transition-state theory on rev-vdW-DF2//r²SCAN+rVV10 run on amorphous SiO2 with 4.1 OH per 100 Å² of surface, reaction O-H* + Ru(tmm)(CO)3 → O-Ru(CO)3(tmm·H)* (Ru(tmm)(CO)3 = tricarbonyl(trimethylenemethane)ruthenium) at a full inhibitor layer of trimethoxy(propyl)silane (bound by Si(nPr)(OMe)3 + H* → SiC5H13O2* + CH4O; 2.8 per nm²), 1.45 nm² periodic slab, gas held at 10 Pa (remark: not checked against measurements; an upper limit; from a constrained structure, not a true saddle; one patch of a glass that a learned potential made; the final products' energy is unknown; the slab has a lower form; the true top may be higher; with estimated vibrations) finished: log10 of the net rate per site in s⁻¹ at 150 °C, for this reaction in the absence of competing ones = -24.2, log10 of the net rate per site in s⁻¹ at 250 °C, for this reaction in the absence of competing ones = -19.9, log10 of the net rate per site in s⁻¹ at 350 °C, for this reaction in the absence of competing ones = -17.0